Co2Cu4AgPt [Pmm2] by r2SCAN meta-GGA => mean density of states in a window of roughly ±0.2 eV centred on E_F 0.516 states/eV per atom, electron spin polarization in an energy window around E_F -47.02 %, maximum local spin moment 2.029 Bohr magnetons
tetragonal TaPd [P4/nmm] by EAM (force field) (remark: doubtful: it relaxed to a cell whose proportions differ from the given one's by over 8%) => mean atomic volume 17.1 A^3/atom
tetragonal V₁₂Cu₃Ni [I4/mmm], using the Ti₁₂Cu₃Ni cell parameters by DFT (PBEsol) => mean density of states in a window of roughly ±0.4 eV centred on E_F 1.582 states/eV per atom
rhombohedral HgZn₂S₂Se [R3m] by r2SCAN meta-GGA => computed direct band gap 0.478 eV